compound & symmetry & system & theory & remark & result \\
\hline
monoclinic Hf$_3$Ti$_3$S$_2$Se$_{10}$ & Cm, No. 8 & on the lattice of Hf3Zr3S2Se10 & r2SCAN+D3(BJ) & - & mean nearest-neighbor separation 2.553 angstrom; average distance from the Ti site to its 6 nearest neighbors 2.581 angstrom \\
tetragonal Y$_2$CuZn$_4$Ga$_3$ & P$\bar{4}$m2, No. 115 & - & PET-OMat-S (machine-learned potential) & without LO-TO splitting & top zone-centre optical mode 247 cm⁻¹ \\
monoclinic Ag$_2$ZnGeSe$_2$Te$_2$ & C2, No. 5 & - & r2SCAN & - & formation enthalpy -0.27 eV atom⁻¹ \\
rhombohedral GeAs$_2$Te$_4$ & R$\bar{3}$m, No. 166 & R-3m order with 20% unlike pairs & HSE06 & - & calculated band gap E$_g$ 0.00 eV \\
monoclinic FeSeO & P2$_1$/c, No. 14 & -2.4% biaxial strain in the (100) plane & PBEsol+DMFT & - & largest persistent d-electron local moment in the paramagnet 0.068 Bohr magnetons; largest instantaneous d-electron local moment 1.335 Bohr magnetons \\
cubic NbVF$_6$ & Fm$\bar{3}$m, No. 225 & - & LDA+U & not the ground state & average DOS within approximately ±0.2 eV of the Fermi level 0.791 states/eV per atom; near-E$_F$ spin polarization -99.99 %; largest local spin magnetic moment μ$_{spin}$ 2.560 Bohr magnetons \\
monoclinic Cu$_2$Nb$_2$SeS$_5$ & Cm, No. 8 & - & PBEsol & - & cell volume per atom 16.3 Å³ per atom \\
trigonal Pb$_3$SnCd$_2$Te$_6$ & P$\bar{3}$m1, No. 164 & P-3m1 order with 17% unlike pairs & PBEsol & - & formation enthalpy -0.32 eV atom⁻¹ \\
orthorhombic YScInN$_3$ & Imm2, No. 44 & - & PET-OMAD-S+D3(BJ) (machine-learned potential) & - & lowest ω$_{opt}$(Γ) (< 0 if imaginary) 129.2 cm⁻¹ \\
orthorhombic ZnPb$_3$S$_3$Se & Pmmm, No. 47 & - & r2SCAN & - & formation enthalpy -0.56 eV atom⁻¹ \\
orthorhombic In$_2$O$_2$ClBr & Pmm2, No. 25 & - & HSE06+D3 & doubtful & directional harmonic mean hole mass ⟨1/m$_h$*⟩⁻¹ 0.833 m_e \\
tetragonal Zr$_5$Ru$_4$In & P4/mmm, No. 123 & - & PET-OMat-S (machine-learned potential) & - & incompressibility 129 GPa \\
monoclinic calcium orthogermanate (Ca$_2$GeO$_4$) & P2$_1$/c, No. 14 & - & rigid-ion Morse (force field) & without LO-TO splitting & top zone-centre optical mode 892 cm⁻¹ \\
Tm2PdPtAs2 & P-4m2 & - & PET-OMat-S (machine-learned potential) & without LO-TO splitting & top zone-centre optical mode 173 cm⁻¹ \\
Sc4BiSe3 & I4/mmm & - & r2SCAN & - & crystallographic density D$_x$ 5.851 g/cm^3; mean nearest-neighbor separation 2.748 angstrom; cell length a 5.630 angstrom; c-axis lattice parameter 11.21 angstrom; average distance from the Bi site to its 6 nearest neighbors 2.859 angstrom \\
orthorhombic TiTaIrRu$_5$ & Pmm2, No. 25 & on the lattice of TiTaIrCo5 & PBEsol & - & average DOS within approximately ±0.2 eV of the Fermi level 0.903 states/eV per atom; G$_{VRH}$ 238.9 GPa; modulus of elasticity (Hill average) 634.0 GPa; Poisson's ratio from the Hill-averaged bulk and shear moduli 0.327; v$_L$ (polycrystal) 7.565 km s⁻¹; transverse elastic wave velocity in the polycrystal 3.835 km s⁻¹ \\